DFT results

Crystal & System & Theory & Remark & Ta Bader charge (ground state) [e] & Bader atomic charge q(Ta) in the core-hole final state, hole charge counted [e] \\
\hline
distorted, bare (100) slab of cubic TaN & surface Ta atom (bonded to 5 N, and to F and Mo of the adsorbate; 0.2 Å below the adsorbate-free surface's top heavy atom) beside reacted MoF6 (split into F5Mo (on N and Ta) and F (on Ta)), coverage = 0.65/nm2 & r²SCAN on r²SCAN+rVV10 geometries & the thin slab distorts; the surface is metastable, as it has a lower form; other products may be lower & 2.15 & 1.74 \\